1. Si₃H₈* dissociation to SiH₃SiH₂* and SiH₃* on the Si-terminated Mo₃Si(110) surface at a precoverage of 17.0 O nm⁻², 1.35 nm² cell: harmonic transition-state theory on RPBE//rev-vdW-DF2 (remark: the surface itself rearranges; the layer rearranges into a lower form than its reference; an adsorbed state may be short-lived; it may split as it lands; the layer has a lower arrangement that the search missed; the program warned about an electronic state; counts from the reactant's rearranged layer; the top may be too high, as its layer is in a higher form than the reactant's; the search may have missed a lower arrangement of the layer; may include a further rebuilding of the surface; no saddle, and the path may rise further; the reactant is unbound in this method, so this means little) log10 of the rate constant of the forward reaction in s⁻¹ at 200 °C -20.6, log10 of the rate constant of the forward reaction in s⁻¹ at 300 °C -14.5, log10 of the rate constant of the forward reaction in s⁻¹ at 400 °C -10.2
2. an extra Cl atom in amorphous Ti35Al15N50, in one cell, at the highest saddle of the easiest endless path, with nearby atoms Al 2.14, Ti 2.32, Ti 2.36, Ti 2.63 Å away: r²SCAN (remark: a learned potential made the glass) Bader atomic charge q(Cl) -0.95 e, approximate partial volume of Cl 22.3 Å³, displacement of the most displaced host atom (N) 0.91 Å
3. reaction Rh(C2H4)2(acac)* → Rh(C2H4)(acac)* + C2H4* on Rh(111) precovered with 10.2 H per nm², 1.57 nm² cell, acac: acetylacetonate: RPBE//rev-vdW-DF2 (remark: DFT didn't follow the whole path) transition-state energy referenced to the vapor-phase reactant 1.19 eV
4. SiO₂/Si₃N₄ interface, Si atom (bonded to 1 O at 1.61 Å, 2 N at 1.67 to 1.81 Å and 1 Br at 2.19 Å; bonded to the added Br; 0.7 Å into the amorphous Si3N4 from the interface) at a Si dangling bond (backed by two N and one O) with added Br (charge 0; 0.2 Å into the amorphous SiO2 from the interface) in a stack: r2SCAN ΔSCF on HSE06 geometries (remark: atoms' shifts narrowly missed their lab check; one small model of the interface; the frozen core made Si's shifts 12% too large in test molecules) XPS binding-energy shift of Si 2p from the same atom's defect-free value 0.59 eV
5. gaseous MoOF2, name: difluorooxomolybdenum: binary-encounter-Bethe (BEB) theory on G0W0 levels//ωB97X-D3(BJ) (remark: not checked against measurements) total electron-impact ionization cross section at 10 eV 0.000249 Å², total electron-impact ionization cross section at 12 eV 0.165 Å², total electron-impact ionization cross section at 15 eV 0.539 Å², total electron-impact ionization cross section at 20 eV 2.10 Å², total electron-impact ionization cross section at 30 eV 4.57 Å², total electron-impact ionization cross section at 50 eV 7.00 Å²
6. 4H-SiC [P63mc], O on C's site next to a vacancy of C, on the hexagonal site of C and the quasi-cubic site of C, net spin 1 μB at charge +3 and 0 μB at charge +2: r²SCAN (remark: one charge is never the lowest (negative U); the pair isn't bound at some charges; one charge would lose its carrier to a band; such values missed their lab check) luminescence band width at 0 K for capture of an electron by the defect with charge +3 0.42 eV
7. bare Ge(100), with buckled dimers (p(2×2)), N atom (bonded to 2 H and N, and to Ge of the surface) of intact adsorbed N2H4, coverage 0.78 per nm²: r2SCAN ΔSCF on r2SCAN+rVV10 geometries (remark: not checked against measurements) N 1s core-level shift (CLS) from the line of N with bonds to 2 H and to N in gas-phase N₂H₄ 0.52 eV, initial-state contribution to the N 1s core-level shift relative to N bonded to 2 H and N in gas-phase N₂H₄ 3.54 eV, N 1s BE shift due to final-state effects (ref. N bound to 2 H and N in N₂H₄ vapour) -3.02 eV
8. a-In–Ga–Zn–O with cation ratio In:Ga:Zn = 4:1:1, In atom (with a share of the trapped electrons; neighbours O at 2.05, 2.19, 2.28 and 2.47 Å; nearest metal In at 2.89 Å; 5.79 Å from the defect) at interstitial H (charge -1; as a hydroxyl; nearest metals In at 2.6 Å, In at 2.7 Å, In at 2.8 Å, Zn at 3.2 Å and In at 3.2 Å): HSE06 on r2SCAN geometries (remark: such values missed their lab check, which had only other elements; a learned potential made the glass; it may ionize in a larger cell; metals trap two of the electrons, and in HSE06 such forms are almost never as stable as charge +1; the sign means little, as η is near 1) ¹¹⁵In nuclear quadrupole coupling constant (C_Q) -326 MHz, electric field gradient asymmetry parameter 0.91
9. amorphous In2O3, O atom (bonded to 4 In; 3.34 Å from the defect) at interstitial H (charge -1; as a hydroxyl; nearest metals In at 2.6 Å, In at 2.7 Å, In at 2.7 Å, In at 2.9 Å and In at 2.9 Å): LAK on r2SCAN geometries (remark: such values missed their lab check; a learned potential made the glass; metals trap two of the electrons, and in HSE06 such forms are almost never as stable as charge +1; includes a lasting rearrangement of the glass) nuclear quadrupole coupling constant C_Q of ¹⁷O 2.09 MHz
10. Rh at the bcc Mo Σ5 (210)[001] symmetric tilt GB, substituting on the most compressed Mo site, one solute atom per 0.89 nm²: r²SCAN (remark: this method missed its lab check) solute binding energy relative to a substitutional site in bulk Mo, negative if bound -0.90 eV
11. aqueous reaction H2O + Si(OH)3(Si(OH)3) → SiH(OH)3 + Si(OH)4, undissociated molecules at 1 mol/L in pure water, no explicit solvent: ωB97M-V/SMD//B3LYP-D4 (remark: checked against only a few measurements) Gibbs free energy change for the reaction at 25 °C -143.4 kJ/mol, change in electronic energy on reaction -127.5 kJ/mol
12. cluster of 5 Mn atoms on Al(111), lowest form found, unreacted with the surface: RPBE (remark: the same calculation in r2SCAN+rVV10 missed its lab check; rests on an intact structure that is metastable against reacting with the surface) average adatom–adatom binding energy per atom of the cluster, isolated-adatom reference (positive = attractive) 0.57 eV, E_(N−1) + E1 − EN (adsorbed clusters and isolated adatom) 0.82 eV, per-atom atomisation energy of the adsorbed cluster into gas-phase atoms, leaving the clean slab 2.42 eV, energy cost of dividing into two surface-bound clusters with 3 and 2 atoms 0.91 eV